Simulation summary

DFT (LDA) run on orthorhombic InAl3N4 (Amm2), V(Al)^0 (site 1 of 2), 32-atom cell, from the pure elements (remark: doubtful: it includes the strain energy of another functional's geometry) finished: E_f = 9.7 eV
optB86b-vdW run on trigonal ScAl2N3 (P3m1), V(Al)^0 (site 2 of 4), 48-atom cell, from the pure elements (remark: doubtful: it includes the strain energy of another functional's geometry) finished: E_f = 8.9 eV